Calculated properties

* Cu4KSe3 in P4/mmm, no. 123, cell and coordinates from the r²SCAN meta-GGA: r²SCAN + Boltzmann transport with a constant mean free path (remark: this method missed its lab check; so anisotropic that a polycrystal's value can lie far from the mean) ordinary weak-field Hall coefficient at 295 K (negative if electron-like) (field along a) 12.1 ×10⁻¹⁰ m³/C, ordinary weak-field Hall coefficient at 295 K (negative if electron-like) (field along c) 5.91 ×10⁻¹⁰ m³/C, ordinary weak-field Hall coefficient at 295 K (negative if electron-like) (averaged over directions) 10.0 ×10⁻¹⁰ m³/C
* hydroxylated monoclinic HfO2(-111), with 2.3 terminal OH and 2.3 bridging OH per nm², reaction (O)2HfCl2* + H2O → (O)2HfCl(OH)* + HCl (co-reactant's ligand exchange; following O-H* + HfCl4 → O-HfCl3* + HCl and then O-H* + O-HfCl3* → (O)2HfCl2* + HCl; the grafted Hf is bonded to two O of the surface), 1.31 nm² cell: ωB97M-V//r²SCAN+rVV10 (remark: r2SCAN+rVV10 missed its lab check on barriers; a higher saddle may lie on the way; the products lie above the transition state; the reference surface relaxed to a lower form; the saddle covers only part of the step) activation barrier (from the adsorbed state) 1.51 eV, transition-state energy (relative to the separated reactants) -0.03 eV, overall barrier (largest rise from any state to a later one, desorption included) 1.97 eV